r²SCAN run on ZrSn₃S₆Te₂ [Cm], Br atom occupying a S lattice site (Br_S) (site 2 of 4), 1 in every 12 substituted finished: N(E) within ~0.4 eV of EF = 0.227 states/eV per atom
GGA-PBEsol run on Cs₂NbBr₂I₄ [I4/mmm], Ta atom occupying a Nb lattice site (Ta_Nb), 1 in every 4 substituted finished: N(E) within ~0.4 eV of EF = 0.736 states/eV per atom